{"compound": "lead zirconium sulfide (Pb₃Zr₂S₇)", "space_group": "I4/mmm", "method": "DFT (PBEsol)", "unit-cell parameter a [Å]": 4.944, "unit cell dimension c [Å]": 24.03, "D_calc [g/cc]": 5.814, "mean nearest-neighbour distance [Å]": 2.599}
{"compound": "scandium gallium aluminum nitride (Sc₃GaAl₂N₆)", "space_group": "Amm2", "system": "biaxial ε_∥ = +2.4%, (100) plane", "method": "DFT (r2SCAN)", "unit-cell parameter a [Å]": 4.357, "b [Å]": 3.547, "unit cell dimension c [Å]": 18.99, "D_calc [g/cc]": 3.876, "mean nearest-neighbour distance [Å]": 2.017, "shortest Sc–neighbor distance in the first coordination shell [Å]": 2.094}